DFT results

compound & space group & system & functional & a-axis length [Å] & unit-cell parameter b [Å] & unit-cell edge length c [Å] & mass density [g/cm³] & average distance from each atom to its closest neighbor [Å] & smallest first-neighbour distance of zinc [Å] \\
\hline
Mg5ZnO6 & C2/m & -2% biaxial strain in the (001) plane & DFT-PBE & 12.87 & 2.957 & 6.082 & 4.168 & 2.086 & 2.112 \\